We ran EAM (force field) on monoclinic WPt3Ni (010) [C2/c, #15] (13.7 Å thick layer) and found that its surface energy is 2.66 J/m2.
When orthorhombic Ti3B4 (010) [Immm, #71] (8.1 Å thick layer) is calculated with PET-OMAD-S (machine-learned potential), the surface energy is 3.63 J/m2.
We ran HISS on the (100) surface of YCo2Si2 [I4/mmm] (7.7 Å film) (remark: doubtful: it includes the strain energy of another functional's geometry) and found that its surface energy is 2.64 J/m2.
We ran LDA on tetragonal La2Sb (101) [P4/nmm, #129] (4.1 Å thick layer) (remark: doubtful: it includes the strain energy of another functional's geometry) and found that its surface energy is 1.07 J/m2.
When the (100) surface of YPt2Cu [I4/mmm] (8.2 Å film) is calculated with HSE03 (remark: doubtful: it includes the strain energy of another functional's geometry), the surface energy is 1.53 J/m2.
When cubic NbW2Mo (110) [Fm-3m, #225] (11.2 Å thick layer) is calculated with r2SCAN, the surface energy is 3.17 J/m2.
When the (110) surface of Hf2NiAg3 [P4mm] (4.8 Å film) is calculated with AM05 (remark: doubtful: it includes the strain energy of another functional's geometry), the surface energy is 1.65 J/m2.
We ran PBEsol on hexagonal Zr4GaPN2 (11-20) [P-6m2, #187] (5.0 Å thick layer) and found that its surface energy is 1.97 J/m2.